Simulation summary

compound; space group; functional; result
Au₂O₃ (gold sesquioxide); Fdd2; DFT (r2SCAN); shortest Au–O bond length 1.96 Å
Zn₄Se₃S; R3m; DFT (r2SCAN); "shortest Zn–S bond length 2.33 Å; shortest Zn–Se bond length 2.44 Å"